monoclinic hafnium(IV) oxide (space group P2_1/c, No. 14), lutetium–aluminum defect pair (Lu_Hf–Al_Hf), charge -2, atom: Lu with 7 O at 2.14 to 2.41 Å, part of the defect
functional: PBEsol ΔSCF on r2SCAN geometries
remark: such values missed their lab check, which had only other elements
ΔE_B(Lu 4d) relative to Lu_Hf (q = -1): 0.01 eV